Computed values

r²SCAN run on Cu3 Sr1 Zn2 in P6/mmm, No. 191 finished: mean atomic volume = 16.6 Å³ per atom
r²SCAN run on Mg1 Rh2 Sn1 in Fm-3m, No. 225 finished: mean atomic volume = 15.5 Å³ per atom